Simulation summary

| crystal | space group | theory | result |
|---|---|---|---|
| hexagonal InTaS2 | P-6m2 | the Boltzmann equation for a metal (on r2SCAN's electron-phonon coupling, with PBEsol's spin-orbit correction) | mean free path of electrons at 300 K in r2SCAN, with any correction for spin-orbit coupling 6.0 nm; phonon-limited resistivity at 300 K in r2SCAN, with any correction for spin-orbit coupling 42.64 μΩ cm; resistivity at 300 K of a square wire 8 nm wide in r2SCAN, with any correction for spin-orbit coupling 53.6 μΩ cm; Drude lifetime of the electrons at 300 K 7.88 fs; ratio of the highest to the lowest resistivity by direction in r2SCAN, with any correction for spin-orbit coupling 1.43; phonon-limited resistivity at 300 K along the best direction in r2SCAN, with any correction for spin-orbit coupling 38.40 μΩ cm |
| BaZnSn3 | I4mm | the Boltzmann equation for a metal (on r2SCAN's electron-phonon coupling, with PBEsol's spin-orbit correction) | mean free path of electrons at 300 K in r2SCAN, with any correction for spin-orbit coupling 7.2 nm; phonon-limited resistivity at 300 K 23.21 μΩ cm; resistivity at 300 K of a square wire 8 nm wide in r2SCAN, with any correction for spin-orbit coupling 26.5 μΩ cm; Drude lifetime of the electrons at 300 K in r2SCAN, with any correction for spin-orbit coupling 6.7 fs; ratio of the highest to the lowest resistivity by direction in r2SCAN, with any correction for spin-orbit coupling 9.94; phonon-limited resistivity at 300 K along the best direction in r2SCAN, with any correction for spin-orbit coupling 16.25 μΩ cm |